HSE06 predicts that SrH2O [P2_1/m] has a calculated minimum direct band gap of 4.51 eV, a ρ of 3.07 g/cm³ and an energy relative to competing phases of 11 meV/atom.